Within the study of adsorption in HSE06+D4 (starting from r2SCAN's structures), the (103) facet of Dy1 Ni2 P2 (I4/mmm, tetragonal) is found to have a COOH adsorption energy (HSE06+D4) of -1.65 eV, a HSE06+D4 adsorption energy difference (COOH minus HCOO) of 1.18 eV and a HCOO adsorption energy (HSE06+D4) of -2.83 eV.
The (111) facet of Ag3 Li1 (Pm-3m, cubic) was studied in the study of adsorption in HSE06+D4 (starting from r2SCAN's structures), where its COOH adsorption energy (HSE06+D4) equals -0.99 eV, its HCOO adsorption energy (HSE06+D4) equals -2.27 eV and its HSE06+D4 adsorption energy difference (COOH minus HCOO) equals 1.28 eV.
The (112) facet of Ag7 Li1 (P4/mmm, tetragonal) was studied in the study of adsorption in HSE06+D4 (starting from r2SCAN's structures), where its COOH adsorption energy (HSE06+D4) equals -0.98 eV, its HCOO adsorption energy (HSE06+D4) equals -2.28 eV and its HSE06+D4 adsorption energy difference (COOH minus HCOO) equals 1.299 eV.
The (010) surface of AgSn2As3 (Cc) was studied in the study of adsorption in HSE06+D4 (starting from r2SCAN+rVV10's structures), where its COOH adsorption energy (HSE06+D4) equals -0.72 eV, its HSE06+D4 adsorption energy difference (COOH minus HCOO) equals 0.31 eV and its HCOO adsorption energy (HSE06+D4) equals -1.03 eV.